BaNPt (P4₂/mmc)
functional: MACE-MPA-0 (machine-learned potential)
elastic constant C44: 26.68 GPa
Poisson's ratio (Hill average): 0.324
longitudinal speed of sound in a polycrystal: 3.564 km/s
transverse speed of sound in a polycrystal: 1.819 km/s
elastic Debye temperature: 219.2 K